Computed values

Within r2SCAN+rVV10, the reaction O-H* + SiPh(OMe)3 → O-Si(OMe)3* + C6H6 (first ligand exchange) on α-cristobalite SiO2(101) with 4.9 single silanols per nm² (1.63 nm² cell) is found to have a bond distance of the new Si-O bond in the product state of 1.61 angstrom.